DFT results

Task: estimate the harmonic transition-state theory on r2SCAN+rVV10//rev-vdW-DF2 result for the reaction Ru(cymene)(tmm)* → Ru(cymene)* + tmm* on Ru(0001) precovered with 10.1 H per nm² (1.59 nm² cell, cymene: p-cymene, tmm: trimethylenemethane) (remark: the same calculation in rev-vdW-DF2 missed its lab check on clean surfaces' barriers; the search may have missed a lower arrangement of the layer; the path may rise further; only an estimate, as no saddle converged; may be too fast, as any rise to the separated fragments isn't counted).
Answer: log10 of the forward rate constant in s⁻¹ (200 °C) 11.1, log10 of the forward rate constant in s⁻¹ (300 °C) 11.4 and log10 of the forward rate constant in s⁻¹ (400 °C) 11.6

Task: estimate the harmonic transition-state theory on r2SCAN+rVV10//rev-vdW-DF2 result for the reaction Zn(acac)* → Zn* + acac* on Co(0001) (acac: acetylacetonate) (remark: the same calculation in rev-vdW-DF2 missed its lab check on barriers; the saddle is mainly another motion than the bond's breaking).
Answer: log10 of the forward rate constant in s⁻¹ (200 °C) 6.5, log10 of the forward rate constant in s⁻¹ (300 °C) 7.3, log10 of the forward rate constant in s⁻¹ (400 °C) 7.9 and log10 of the backward rate constant in s⁻¹ (300 °C, per site at unit coverages) 7.5

Q: What does harmonic transition-state theory on RPBE//rev-vdW-DF2 give for the reaction POF3* → PF2O* + F* on Mo(110)?
A: The log10 of the forward rate constant in s⁻¹ (200 °C) is 12.7, the log10 of the forward rate constant in s⁻¹ (300 °C) is 12.7, the log10 of the forward rate constant in s⁻¹ (400 °C) is 12.7, the log10 of the backward rate constant in s⁻¹ (300 °C, per site at unit coverages) is -0.7 and the log10 of the reaction probability per collision from the gas (300 °C) is 0.0.

Q: What does harmonic transition-state theory on r2SCAN+rVV10//rev-vdW-DF2 give for the elementary step MoO(NH)(OH)Cl2* → MoO(NH)(OH)Cl* + Cl* on β-Mo2N(001) (Mo/N termination) (remark: the same calculation in rev-vdW-DF2 missed its lab check on barriers)?
A: The log10 of the forward rate constant in s⁻¹ (200 °C) is 12.2, the log10 of the forward rate constant in s⁻¹ (300 °C) is 12.3, the log10 of the forward rate constant in s⁻¹ (400 °C) is 12.4 and the log10 of the backward rate constant in s⁻¹ (300 °C, per site at unit coverages) is 4.4.

Q: What does harmonic transition-state theory on rev-vdW-DF2 give for I2* -> 2 I* on Si-terminated NbSi2(10-12) (remark: this method missed its lab check on barriers; the saddle is mainly another motion than the bond's breaking)?
A: The log10 of the forward rate constant in s⁻¹ (200 °C) is 11.8, the log10 of the forward rate constant in s⁻¹ (300 °C) is 11.8, the log10 of the forward rate constant in s⁻¹ (400 °C) is 11.9, the log10 of the backward rate constant in s⁻¹ (300 °C, per site at unit coverages) is -11.0 and the log10 of the reaction probability per collision from the gas (300 °C) is 0.0.

Q: What does harmonic transition-state theory on rev-vdW-DF2 give for the reaction Ti(CH3)2(Cp)* → Ti(CH3)2* + (Cp)* on Si-terminated C49-TiSi2(021) (axes a < c < b) (remark: this method missed its lab check on barriers)?
A: The log10 of the forward rate constant in s⁻¹ (200 °C) is -3.4, the log10 of the forward rate constant in s⁻¹ (300 °C) is -0.4 and the log10 of the forward rate constant in s⁻¹ (400 °C) is 1.8.

Task: estimate the harmonic transition-state theory on RPBE//rev-vdW-DF2 result for acac_ad + NH3_ad → Hacac_ad + NH2_ad on the (111) surface of Ir (Hacac: acetylacetone (enol), acac: acetylacetonate).
Answer: log10 of the forward rate constant in s⁻¹ (200 °C, per site at unit coverages) -1.7, log10 of the forward rate constant in s⁻¹ (300 °C, per site at unit coverages) 0.6, log10 of the forward rate constant in s⁻¹ (400 °C, per site at unit coverages) 2.2 and log10 of the backward rate constant in s⁻¹ (300 °C, per site at unit coverages) 6.7

Q: What does harmonic transition-state theory on RPBE//rev-vdW-DF2 give for cyclo[CH(SiH3)CHCHCHCH](ads) → C5H5(ads) + SiH3(ads) over Si-terminated CoSi2 (111) (remark: the reactant is unbound in this method, so this means little)?
A: The log10 of the forward rate constant in s⁻¹ (200 °C) is 3.2, the log10 of the forward rate constant in s⁻¹ (300 °C) is 5.0 and the log10 of the forward rate constant in s⁻¹ (400 °C) is 6.3.

Q: What does harmonic transition-state theory on rev-vdW-DF2 give for CHOH* dissociation into HCO* + H* on ScSi(010) (Sc/Si termination, c < a < b setting) (remark: this method missed its lab check on barriers; the program warned about an electronic state)?
A: The log10 of the forward rate constant in s⁻¹ (200 °C) is 9.1, the log10 of the forward rate constant in s⁻¹ (300 °C) is 9.9, the log10 of the forward rate constant in s⁻¹ (400 °C) is 10.4 and the log10 of the backward rate constant in s⁻¹ (300 °C, per site at unit coverages) is -3.3.

Task: estimate the harmonic transition-state theory on optB88-vdW//rev-vdW-DF2 result for the elementary step CNC(CH2)NC* + * → CH2CNC* + CN* on Rh(111) (remark: the same calculation in rev-vdW-DF2 missed its lab check on barriers).
Answer: log10 of the forward rate constant in s⁻¹ (200 °C) -0.8, log10 of the forward rate constant in s⁻¹ (300 °C) 1.6, log10 of the forward rate constant in s⁻¹ (400 °C) 3.2 and log10 of the backward rate constant in s⁻¹ (300 °C, per site at unit coverages) 6.3

Q: What does harmonic transition-state theory on rev-vdW-DF2 give for the elementary step Al(CH3CH(CH2)CH3)Cl* → CH3CH(CH2)CH3* + AlCl* on Al3Ta(110) (Al termination) (remark: this method missed its lab check on barriers; no saddle, and the path may rise further)?
A: The log10 of the forward rate constant in s⁻¹ (200 °C) is 5.8, the log10 of the forward rate constant in s⁻¹ (300 °C) is 6.9, the log10 of the forward rate constant in s⁻¹ (400 °C) is 7.8 and the log10 of the backward rate constant in s⁻¹ (300 °C, per site at unit coverages) is 12.6.

Q: What does harmonic transition-state theory on r2SCAN+rVV10//rev-vdW-DF2 give for loss of one H atom from adsorbed C2H4 to the surface, forming CH2CH* and H*, on Si-terminated WSi2(112) in the tetragonal phase (remark: the same calculation in rev-vdW-DF2 missed its lab check on barriers)?
A: The log10 of the forward rate constant in s⁻¹ (200 °C) is 0.4, the log10 of the forward rate constant in s⁻¹ (300 °C) is 2.6, the log10 of the forward rate constant in s⁻¹ (400 °C) is 4.1, the log10 of the backward rate constant in s⁻¹ (300 °C, per site at unit coverages) is 2.8 and the log10 of the reaction probability per collision from the gas (300 °C) is -0.9.

Q: What does harmonic transition-state theory on r2SCAN+rVV10//rev-vdW-DF2 give for the reaction CH2C(O)CHN(CH2)CH2O* → CH2NCHC(CH2)O* + HCHO* on Cu(111) (remark: the same calculation in rev-vdW-DF2 missed its lab check on barriers)?
A: The log10 of the forward rate constant in s⁻¹ (200 °C) is 3.1, the log10 of the forward rate constant in s⁻¹ (300 °C) is 5.0, the log10 of the forward rate constant in s⁻¹ (400 °C) is 6.4 and the log10 of the backward rate constant in s⁻¹ (300 °C, per site at unit coverages) is 8.5.

Q: What does harmonic transition-state theory on rev-vdW-DF2 give for the reaction TiCl2* → TiCl* + Cl* on Si-terminated TiSi(210) (axes b < c < a) (remark: this method missed its lab check on barriers)?
A: The log10 of the forward rate constant in s⁻¹ (200 °C) is 1.1, the log10 of the forward rate constant in s⁻¹ (300 °C) is 3.2, the log10 of the forward rate constant in s⁻¹ (400 °C) is 4.7 and the log10 of the backward rate constant in s⁻¹ (300 °C, per site at unit coverages) is 12.5.

Task: estimate the harmonic transition-state theory on r2SCAN+rVV10//rev-vdW-DF2 result for the reaction Pt(cyclo[CH2CH2CHCHCH2CHCHCH])* → Pt* + cyclo[CH2CH2CHCHCH2CHCHCH]* on Si-terminated PtSi(011) (axes b < a < c) (remark: the same calculation in rev-vdW-DF2 missed its lab check on barriers; a much lower path may exist; no saddle, and the path may rise further).
Answer: log10 of the forward rate constant in s⁻¹ (200 °C) 0.2, log10 of the forward rate constant in s⁻¹ (300 °C) 2.6 and log10 of the forward rate constant in s⁻¹ (400 °C) 4.3

Q: What does harmonic transition-state theory on rev-vdW-DF2 give for the reaction Ru(acac)2* → Ru(CH3C(O)CC(CH3)O)(acac)* + H* on Ru/Si-terminated CsCl-type RuSi(110) (acac: acetylacetonate) (remark: this method missed its lab check on barriers)?
A: The log10 of the forward rate constant in s⁻¹ (200 °C) is -7.2, the log10 of the forward rate constant in s⁻¹ (300 °C) is -3.7, the log10 of the forward rate constant in s⁻¹ (400 °C) is -1.2 and the log10 of the backward rate constant in s⁻¹ (300 °C, per site at unit coverages) is -2.1.

Task: estimate the harmonic transition-state theory on optB88-vdW//rev-vdW-DF2 result for the reaction Al(N(CH3)2)(acac)* → Al(N(CH3)2)* + acac* on Al-terminated θ-CuAl2(001) (acac: acetylacetonate) (remark: the same calculation in rev-vdW-DF2 missed its lab check on barriers; DFT didn't follow the whole path).
Answer: log10 of the forward rate constant in s⁻¹ (200 °C) 2.5, log10 of the forward rate constant in s⁻¹ (300 °C) 4.3 and log10 of the forward rate constant in s⁻¹ (400 °C) 5.5

Q: What does harmonic transition-state theory on optB88-vdW//rev-vdW-DF2 give for loss of one H atom from adsorbed CH2N to the surface, forming HCN* and H*, on Si-terminated MoSi2(112) in the tetragonal phase (remark: the same calculation in rev-vdW-DF2 missed its lab check on barriers; the barrier may be too low, as DFT didn't follow the whole path)?
A: The log10 of the forward rate constant in s⁻¹ (200 °C) is 0.8, the log10 of the forward rate constant in s⁻¹ (300 °C) is 3.0 and the log10 of the forward rate constant in s⁻¹ (400 °C) is 4.5.

Q: What does harmonic transition-state theory on RPBE//rev-vdW-DF2 give for SiH2Cl2(a) → SiHCl2(a) + H(a) on the W(110) facet (remark: it probably has a faster way to split)?
A: The log10 of the forward rate constant in s⁻¹ (200 °C) is 12.9, the log10 of the forward rate constant in s⁻¹ (300 °C) is 12.9, the log10 of the forward rate constant in s⁻¹ (400 °C) is 13.0, the log10 of the backward rate constant in s⁻¹ (300 °C, per site at unit coverages) is 10.6 and the log10 of the reaction probability per collision from the gas (300 °C) is 0.0.

Q: What does harmonic transition-state theory on r2SCAN+rVV10//rev-vdW-DF2 give for scission of surface-bound Ti(NH3)Cl4 into surface-bound TiCl4 and NH3 on the N/Ti termination of TiN(100) (remark: the same calculation in rev-vdW-DF2 missed its lab check on barriers; only an estimate, as no saddle converged)?
A: The log10 of the forward rate constant in s⁻¹ (200 °C) is 4.4, the log10 of the forward rate constant in s⁻¹ (300 °C) is 6.1 and the log10 of the forward rate constant in s⁻¹ (400 °C) is 7.4.

Task: estimate the harmonic transition-state theory on rev-vdW-DF2 result for the elementary step Si2Cl6* → SiCl2SiCl3* + Cl* on the Si-terminated (011) surface of IrSi (axes b < a < c) (remark: this method missed its lab check on barriers).
Answer: log10 of the forward rate constant in s⁻¹ (200 °C) 5.2, log10 of the forward rate constant in s⁻¹ (300 °C) 6.4, log10 of the forward rate constant in s⁻¹ (400 °C) 7.3, log10 of the backward rate constant in s⁻¹ (300 °C, per site at unit coverages) -9.6 and log10 of the reaction probability per collision from the gas (300 °C) -6.0

Task: estimate the harmonic transition-state theory on rev-vdW-DF2 result for H atom transfer from adsorbed CH3OH to the Si-terminated NiSi2(111) surface, leaving CH3O* (remark: this method missed its lab check on barriers).
Answer: log10 of the forward rate constant in s⁻¹ (200 °C) 10.1, log10 of the forward rate constant in s⁻¹ (300 °C) 10.5, log10 of the forward rate constant in s⁻¹ (400 °C) 10.9, log10 of the backward rate constant in s⁻¹ (300 °C, per site at unit coverages) 0.1 and log10 of the reaction probability per collision from the gas (300 °C) -1.8

Task: estimate the harmonic transition-state theory on r2SCAN+rVV10//rev-vdW-DF2 result for the reaction cyclo[C(CHCH)CHCHCHCH]* → cyclo[C(CHC)CHCHCHCH]* + H* on Ni(111) (remark: the same calculation in rev-vdW-DF2 missed its lab check on barriers).
Answer: log10 of the forward rate constant in s⁻¹ (200 °C) 7.6, log10 of the forward rate constant in s⁻¹ (300 °C) 8.6, log10 of the forward rate constant in s⁻¹ (400 °C) 9.3 and log10 of the backward rate constant in s⁻¹ (300 °C, per site at unit coverages) 8.4